First-principles data

Q: What does r2SCAN+rVV10 give for the (100) surface of ZnAl2Se4 (I-4)?
A: The surface energy is 0.7 J/m².

Q: What does GGA-PBEsol give for Hf6Ta3Sn4C6 (P-3m1, #164)?
A: The net magnetic moment is 0.0 μB per atom.